DFT results

HSE06 run on TiGa₂Li₂GeO₈ (P222₁) finished: computed VBM–CBM gap = 4.76 eV
r2SCAN+rVV10 run on orthorhombic germanium(II) sulfide finished: formation energy per atom = -0.26 eV per atom; vs expt.: formation enthalpy = -69 kJ/mol (orthorhombic)
r²SCAN run on Zr2TiPb2C2 (R-3m) finished: cell volume per atom = 18.1 Å3/atom
r²SCAN run on Dy₁₄In₂O₂₅ (P1) finished: formation energy per atom = -3.53 eV per atom
r²SCAN run on Ti₈C₃N₄ (P1) finished: bulk modulus B0 = 245 GPa
r²SCAN run on calcium monoselenide (P6₃/mmc), (112̄4) surface plane finished: ionisation energy = 4.79 eV
r²SCAN run on LiHgAl3Si3O12 (P63) finished: magnetic moment per atom = 0.00 μB per atom
HSEsol run on ordered In₁.₅Ga₀.₅O₃ (R3̄) finished: computed VBM–CBM gap = 3.11 eV